Crystal  Symmetry  Case  Method  Volume [Å³ per atom]
HfTiN2  P4/mmm  +1.6% uniaxial strain along [110]  DFT (PBE)  11.0